DFT results

Calculations on the reaction Mo(PhEt)2 → Mo(PhEt)* + PhEt* (Mo(PhEt)2 = bis(ethylbenzene)molybdenum) at a full inhibitor layer of acetylacetone (enol) (bound by Hacac → C5H7O2* + ½ H2; 3.4 per nm²), less one molecule per cell, on bare TiN(100) (1.78 nm² cell) with optB88-vdW//r²SCAN+rVV10 (remark: not checked against measurements; from a constrained structure, not a true saddle) yield a transition-state energy (relative to the separated reactants) of 4.54 eV and a shift of the transition-state energy by the inhibitor (inhibited less uninhibited surface, each at its best site) of 4.70 eV.